First-principles data

1. GeS2 (I-42d, no. 122), -1.2% (110) biaxial strain: HSE06 hybrid DFT calculated smallest direct gap 3.903 eV, energy relative to the unstrained cell 1.013 meV/atom, mean in-plane stress, positive in tension -0.552 GPa
2. cesium rubidium vanadium nitride CsRbV2N4 (F-43m, no. 216), +2% strain applied along the [110] axis: HSE06 hybrid DFT calculated smallest direct gap 1.255 eV, energy relative to the unstrained cell 2.889 meV/atom, uniaxial stress, positive in tension 2.674 GPa
3. SrZnOTe (P63mc), +1.5% biaxial strain in the (10-10) plane: GGA-PBEsol calculated smallest direct gap 1.698 eV
4. scandium gallium nitride Sc4Ga3N7 (R-3m, no. 166): DD-PBE0+SOC calculated smallest direct gap 1.606 eV
5. wurtz-stannite MgCu2SiSe4, [010]–[100] shear strain: +4.5%: B3LYP calculated smallest direct gap 2.433 eV
6. Mg2CdZnO4 (Cm), +0.5% biaxial strain in the (001) plane: HISS calculated smallest direct gap 3.814 eV
7. ordered AlP0.5As0.5 (P3m1, no. 156), +2.4% (0001) biaxial strain: PBEsol+D3(BJ) calculated smallest direct gap 1.521 eV
8. MgAl2GeN4 (I-42m): DD-PBE0 calculated smallest direct gap 5.064 eV
9. Hg2Mg4SeTe5 (P3m1, no. 156), -1.6% strain applied along the [11-20] axis: GW (G0W0@r2SCAN) calculated smallest direct gap 0.747 eV
10. Ca2VN3 (C2/c), on the lattice of Ca2NbN3: HSEsol calculated smallest direct gap 1.656 eV
11. lanthanum yttrium molybdenum nitride LaYMo2N6 (Amm2, no. 38): HISS calculated smallest direct gap 2.344 eV
12. PbBi2TiO6 (R3): HSE06 hybrid DFT calculated smallest direct gap 3.677 eV
13. strontium aluminum sulfide SrAl2S4 (I422, no. 97): DFT-LDA calculated smallest direct gap 3.658 eV
14. InGaB3P5 (Cm, no. 8): PBE0 calculated smallest direct gap 1.800 eV
15. PtSe6Br2 (P-1, no. 2): HSE06 hybrid DFT calculated smallest direct gap 1.931 eV
16. Ba4SrTe5 (I4/mmm): GGA-PBEsol calculated smallest direct gap 1.488 eV
17. lanthanum zirconium tantalum oxide LaZrTaO6 (P4_2nm, no. 102): ωB97X calculated smallest direct gap 9.999 eV
18. rubidium sodium tantalum oxide RbNaTa2O6 (Fm-3m, no. 225), keeping the KNaTa2O6 lattice: r2SCANh calculated smallest direct gap 3.446 eV
19. P2Te5 (Fdd2): r2SCAN meta-GGA (remark: doubtful: it relaxed to a cell whose proportions differ from the given one's by over 8%) calculated smallest direct gap 1.277 eV
20. Ca4AsS2Cl (I4/mmm, no. 139): DD-r2SCANH calculated smallest direct gap 2.724 eV
21. indium aluminum phosphide In2AlP3 (C222_1, no. 20): HSE06 hybrid DFT calculated smallest direct gap 2.193 eV
22. Al3PAs2 (Imm2, no. 44), -1.5% (001) biaxial strain: HSE06 hybrid DFT calculated smallest direct gap 2.253 eV
23. MgCN2 (R-3m, no. 166), -2% (0001) biaxial strain: GW (G0W0@PBEsol) calculated smallest direct gap 6.751 eV
24. GeC (P-6m2), -2% biaxial strain in the (0001) plane: HSE06 hybrid DFT calculated smallest direct gap 2.904 eV